Computed values

With AM05, we obtain for monoclinic ordered In₀.₅Al₀.₅Sb (Cm) (cell parameters taken from InGaSb₂) a near-Fermi-level density of states (DOS, window half-width ≈ 0.2 eV) of 0.414 states/eV per atom.

Calculations on a two-dimensional crystal of IrAsI (biaxial strain ε∥ = +3%) with LDA (remark: doubtful) yield a workfunction of 4.4 eV.

With PBEsol, we obtain for TaN (P63/mmc) a near-Fermi-level density of states (DOS, window half-width ≈ 0.2 eV) of 0.170 states/eV per atom and an average Fermi velocity of 4.383 10⁵ m/s.

Calculations on monoclinic ZrTi₅C₂N₂ (C2) with vdW-DF2 yield a near-Fermi-level density of states (DOS, window half-width ≈ 0.2 eV) of 0.873 states/eV per atom.